Simulation summary

r2SCAN-D4//ωB97X-D3(BJ) gives the gas-phase electron-impact dissociative ionization Mo(CO)2(PH3) + e⁻ → CO⁺ + Mo(CO)(PH3) + 2e⁻ (remark: not checked against measurements; a ground state's spin is unsure) a thermochemical threshold energy at 0 K of 16.63 eV.
optB88-vdW//r2SCAN+rVV10 predicts that the reaction Ru(EtCp)2 → C14H17Ru* + H* (by C-H scission, and then H2O leaves to the gas; Ru(EtCp)2 = bis(ethylcyclopentadienyl)ruthenium) at a full inhibitor layer of aniline (bound by aniline + OH* → C6H6N* + H2O; 4.2 per nm²), less one molecule per cell, on Cu2O(100) with 5.6 bridging OH per nm² (a model of copper's native oxide) (1.43 nm² cell) (remark: not checked against measurements) has a reaction energy (from the separated reactants to the adsorbed products) of 0.24 eV and a reaction energy (from the separated reactants to the separated products) of 1.25 eV.
r2SCAN-D4/SMD//B3LYP-D4 gives the breaking of the Ga-Sb bond in a cluster model of GaSb, GaCl2(H2O)-SbH2, on reaction with HCl in the aqueous phase (with 3 extra waters treated explicitly, 1 mol L⁻¹ preassembled etchant, metal first coordinates the incoming group) (remark: this method missed its lab check; includes the metal's uptake of water; the metal may hold too few waters) a Gibbs energy of the reactant complex relative to the separated reactants (25 °C) of 6.8 kJ/mol, a Gibbs energy of the first transition state relative to the separated reactants (Ga-Cl forms and Ga-O breaks, 25 °C) of 39.4 kJ/mol, a Gibbs energy of the first intermediate relative to the separated reactants (with the bond whole and a new group other than water on the metal, 25 °C) of -13.4 kJ/mol, a Gibbs energy of the second transition state relative to the separated reactants (H transfer, 25 °C) of 54.5 kJ/mol, a Gibbs energy of the second intermediate relative to the separated reactants (with the bond whole and a new group other than water on the metal, 25 °C) of 37.2 kJ/mol and a Gibbs energy of the third transition state relative to the separated reactants (Ga-Sb breaks, 25 °C) of 49.5 kJ/mol.
r2SCAN+rVV10 predicts that adsorbed O2 on a fluorinated α-Al2O3 (0001) surface carrying 15.3 bridging F atoms per nm² (non-dissociative adsorption, θ = 0.73 nm⁻²) has a shortest nonbonded distance from adsorbate O to surface F of 3.00 Å and a largest change in O-O bond length on adsorption of 0.000 Å.
r2SCAN-D4//ωB97X-D3(BJ) gives the gas-phase dissociation AsH2(NMe2) → AsH(NMe2) + H (remark: not checked against measurements) a bond dissociation energy at 0 K of 2.74 eV.
r2SCAN+rVV10//rev-vdW-DF2 gives the reaction Mo(CH2CHCH2)(Cp)* → Mo(CH2CHCH2)* + (Cp)* on Mo(110) (remark: the same calculation in rev-vdW-DF2 missed its lab check; close to its periodic image, so may depend on the cell's size; DFT didn't follow the whole path) an activation barrier from the adsorbed reactant of 1.00 eV.
rev-vdW-DF2 gives solid-phase SiH4 (molecular crystal, space group P212121, 4 formula units per primitive cell, hypothetical packing copied from the Ge analogue) (remark: the crystal has an imaginary mode) a shortest intermolecular Si-Si contact of 4.10 Å, a shortest intermolecular Si-H contact of 3.27 Å and a shortest intermolecular H-H contact of 2.63 Å.
r2SCAN with HSE06 band edges gives Cl at the F position in rutile MgF2 (growth conditions chosen to minimise the dopant's formation energy, chemical potentials of -3.24 eV (Cl) and -5.76 eV (F) referenced to the elements) (remark: not checked against measurements) a formation energy with Fermi level at valence band top (charge +1) of -0.30 eV, a formation energy with Fermi level at valence band top (charge 0) of 1.34 eV and a formation energy with Fermi level in mid gap of 1.34 eV.